Computed values

Sr7W4O19 (C2/m)
functional: r2SCAN+rVV10
bulk elastic modulus: 120 GPa